r2SCAN run on EuHfF7 (P2_1) (remark: the magnetic order is undecided) finished: largest atomic moment = 5.88 μB, magnetisation = 0.49 T, lead of parallel spins over the best other order = 0.0 meV per magnetic atom
r2SCAN run on YIn3N4 (P3m1) finished: volume = 15.4 Å³ per atom
r2SCAN run on Be4AlO4N (R-3m) finished: formation energy = -2.63 eV per atom
r2SCAN run on CoNi2Cu (P4/mmm) finished: bulk modulus = 199 GPa
r2SCAN run on Li8TiP4 (P4_2mc) finished: magnetic moment = 0.00 μB per atom
r2SCAN run on K3Sr5Nb4V4O24 (C2), (11-1) facet (remark: may be polar) finished: surface energy = 1.00 J/m²
r²SCAN+rVV10 run on AlRhS3 (R3c) finished: volume = 16.6 Å³ per atom
r2SCAN run on MgTaN2 (P6_3/mmc) (remark: the magnetic order is undecided) finished: largest atomic moment = 0.25 μB, magnetisation = 0.20 T, size of the spin polarisation at Fermi level = 61 %, lead of parallel spins over the best other order = 0.0 meV per magnetic atom
HSE06 run on boron phosphate (C222_1) finished: calculated least direct gap = 9.00 eV
r²SCAN+rVV10 run on LaHfO2(AsO4) (P21/c) finished: magnetic moment = 0.00 μB per atom
r²SCAN+rVV10 run on InBi2 (C2/m) finished: formation energy = 0.04 eV per atom
r2SCAN run on dihafnium silicide (Fddd), (130) facet finished: work function = 4.29 eV
r2SCAN run on Y2NF3 (P4_2/mcm), (111) facet finished: surface energy = 0.73 J/m²
r²SCAN+rVV10 run on LiV3Te4 (P63/mmc), (11-20) surface finished: surface energy = 0.71 J/m²
r2SCAN run on Sr3LaWN5 (P21/m) finished: calculated least direct gap = 1.36 eV
r2SCAN run on V3Fe5Zn2 (P4mm) finished: density = 7.42 g/cm³, energy above competing phases = 69 meV/atom, cohesive energy = 4.08 eV/atom, states at Fermi level = 0.49 per eV per atom
r²SCAN+rVV10 run on CdOI2 (P-1), spin polarisation off finished: density = 5.19 g/cm³, cohesive energy = 2.41 eV/atom
optB86b-vdW run on Li2Hg2Te3 (R-3m) finished: density = 6.39 g/cm³, energy above competing phases = 39 meV/atom, states at Fermi level = 0.00 per eV per atom
r2SCAN run on LiScRhBi (F-43m) finished: formation energy = -0.71 eV per atom
r2SCAN run on YCoSn (P4/nmm) finished: formation energy = -0.52 eV per atom
r2SCAN run on Nb10C7 (C2/m) finished: formation energy = -0.61 eV per atom
a test of r²SCAN+U+rVV10's magnetic order (no splitting calculated) run on MoBr2 (P21/c) (remark: not an altermagnet) finished: mean altermagnetic splitting in HSE06 = 0.000 eV
r²SCAN+rVV10 run on β-mercury sulfide finished: relative energy of the rock-salt form = 100 meV per atom
HSE06+D3 run on Sr3Co2O5Br2 (Cmce) finished: calculated band gap = 2.98 eV